When a film of fcc Pd (110) on rhombohedral NdAlO3 (10-14) is calculated with r2SCAN+rVV10 with HSE06 band edges (remark: this method failed a lab check: a barrier's change between two metals on one substrate; 4f levels left out), the φ_Bn is 2.37 eV and the φ_Bp is 3.31 eV.

We ran r2SCAN+rVV10 with HSE06 band edges on Pm-3m MgAu(110) on P63/mmc WSe2(0001) (remark: this method failed a lab check: a barrier's change between two metals on one substrate) and found that its φ_Bn is 0.407 eV and its φ_Bp is 1.01 eV.

Experimentally, Au on BP has a Schottky barrier for holes of 0.87 eV (300 K, p-type). When a film of fcc Au (111) on cubic BP (110), fit 2 is calculated with r2SCAN+rVV10 with HSE06 band edges (remark: this method failed a lab check: a barrier's change between two metals on one substrate), the φ_Bn is 1.13 eV and the φ_Bp is 0.820 eV.

We ran r2SCAN+rVV10 with HSE06 band edges on a film of orthorhombic NiSi (111) on tetragonal Bi2O2Se (101) (remark: this method failed a lab check: a barrier's change between two metals on one substrate) and found that its φ_Bn is -0.367 eV and its φ_Bp is 1.32 eV.

Experimentally, Au on TiO2 (amorphous) has a Schottky barrier for electrons of 0.75 eV (303 K, ideality factor 15.6, ALD film, nanostructured Au contacts, I-V). When Au (111) in contact with TiO2 (101) (anatase structure) is calculated with r2SCAN+rVV10 with HSE06 band edges, the φ_Bn is 0.369 eV.

When a film of orthorhombic Ru2Si (100) on trigonal CaZn2As2 (0001) is calculated with r2SCAN+rVV10 with HSE06 band edges (remark: this method failed a lab check: a barrier's change between two metals on one substrate), the φ_Bn is 0.722 eV and the φ_Bp is 0.492 eV.

When Ag (111) in contact with BeO (10−10) (wurtzite structure) is calculated with r2SCAN+rVV10 with HSE06 band edges, the φ_Bn is 4.98 eV.

When a film of fcc Ag (110) on orthorhombic ScAlO3 (001), fit 4 is calculated with r2SCAN+rVV10 with HSE06 band edges (remark: this method failed a lab check: a barrier's change between two metals on one substrate), the φ_Bn is 2.96 eV and the φ_Bp is 3.58 eV.